formula, symmetry, case, theory, remark, result, measured
Ag₂CuAl₄, R3̄m, constrained to the Ni₂CuAl₄ lattice, HLE17, -, density of states within about 0.2 eV of the Fermi energy 0.168 states/eV per atom, -
simple cubic barium bismuth oxide, -, at 6 GPa, OFR2, -, density of states within about 0.2 eV of the Fermi energy 0.152 states/eV per atom, -
CoNiAl₃, Imm2, (100) in-plane biaxial strain of +1%, revTPSS, -, density of states within about 0.2 eV of the Fermi energy 0.622 states/eV per atom, -
TiTaCo₃Ag, R3m, -, PBEsol, -, density of states within about 0.2 eV of the Fermi energy 1.372 states/eV per atom; spin polarization near EF -32.77 %; maximum site-projected spin moment 0.329 μ_B, -
ZrTi₃Co₂Pb₂, Pm, -, MS-B86bl, -, density of states within about 0.2 eV of the Fermi energy 0.786 states/eV per atom, -
Ta3Cu2, I4/mmm, -, PBEsol, -, density of states within about 0.2 eV of the Fermi energy 0.568 states/eV per atom; Hill-averaged shear modulus GH 72.26 GPa; aggregate Young's modulus Y (VRH) 193.2 GPa; elastic stiffness coefficient c11 256.8 GPa; elastic stiffness coefficient c12 183.1 GPa; elastic stiffness coefficient c13 149.2 GPa, -
TiNi2Si6, Immm, +2% biaxial strain in the (010) plane, TASK, -, density of states within about 0.2 eV of the Fermi energy 0.408 states/eV per atom, -
Co₃Pd₂, P4/mmm, -, r2SCAN, -, density of states within about 0.2 eV of the Fermi energy 0.703 states/eV per atom; spin polarization near EF -59.98 %; Hill-averaged shear modulus GH 55.28 GPa; aggregate Young's modulus Y (VRH) 151.6 GPa; elastic stiffness coefficient c11 366.8 GPa; elastic stiffness coefficient c12 76.10 GPa, -
fcc Fe, Fm-3m, -, MS2, -, density of states within about 0.2 eV of the Fermi energy 1.021 states/eV per atom; average Fermi velocity 3.514 10⁵ m/s; spin polarization near EF -70.67 %; maximum site-projected spin moment 2.741 μ_B, "ordered moment 0.7 μB (γ, for Fe, neutron diffraction)"
Fe₆InSi, P6̄m2, -, LDA, -, density of states within about 0.2 eV of the Fermi energy 0.864 states/eV per atom; spin polarization near EF -5.91 %; maximum site-projected spin moment 2.027 μ_B, -
Nb₂Ru₃IrCo₂, Pmm2, at 15 GPa, r2SCAN, -, density of states within about 0.2 eV of the Fermi energy 0.860 states/eV per atom, -
Ge₃Se, Cmcm, -, HSE06, -, density of states within about 0.2 eV of the Fermi energy 0.368 states/eV per atom, -
MgLa₂TaO₆, R3̄, (112̄0) in-plane biaxial strain of -1%, PBEsol, -, "density of states within about 0.2 eV of the Fermi energy 0.404 states/eV per atom; strain energy per atom 2.200 meV atom⁻¹; average in-plane normal stress (+ tensile, − compressive) -2.829 GPa", -
Ba₂Ag₄Sn₃Bi, P4̄m2, -, LAK, -, density of states within about 0.2 eV of the Fermi energy 0.437 states/eV per atom, -
In₃Cu₂Co₂Sb₃, P3m1, -, SCAN, -, density of states within about 0.2 eV of the Fermi energy 0.458 states/eV per atom, -
TaAl₈, I4/mmm, -, HSE06, -, density of states within about 0.2 eV of the Fermi energy 0.488 states/eV per atom, -
Ga₈Pb, I4/mmm, -, HSE06, doubtful, density of states within about 0.2 eV of the Fermi energy 0.368 states/eV per atom, -
TiIrCoRu, F4̄3m, -, r2SCAN+rVV10, -, density of states within about 0.2 eV of the Fermi energy 0.941 states/eV per atom; average Fermi velocity 2.924 10⁵ m/s; spin polarization near EF -24.51 %; maximum site-projected spin moment 1.907 μ_B, -
Sc6AlGaO2, Fmmm, -0.5% uniaxial strain along [010], HSE06, -, density of states within about 0.2 eV of the Fermi energy 0.410 states/eV per atom; strain energy per atom 0.246 meV atom⁻¹; uniaxial stress (tension positive) -0.990 GPa, -
Ca₂Zn₅Al₂, P4/mmm, constrained to the Ca₂Ag₅Al₂ lattice, PBEsol+SOC, doubtful, density of states within about 0.2 eV of the Fermi energy 0.424 states/eV per atom, -
Zr3Ti3GaBi2, P-62m, +2.4% biaxial strain in the (0001) plane, vdW-DF3-opt2, -, density of states within about 0.2 eV of the Fermi energy 0.466 states/eV per atom, -
MnIrO4, P2/m, -, LDA, -, density of states within about 0.2 eV of the Fermi energy 0.525 states/eV per atom; spin polarization near EF 28.36 %; maximum site-projected spin moment 2.762 μ_B, -
LaIrSn₂, Cmcm, constrained to the LaIrGa₂ lattice, optB86b-vdW, -, density of states within about 0.2 eV of the Fermi energy 0.421 states/eV per atom, -
Ga₃AlN₂As₂, Pm, -, TASK, -, density of states within about 0.2 eV of the Fermi energy 0.081 states/eV per atom, -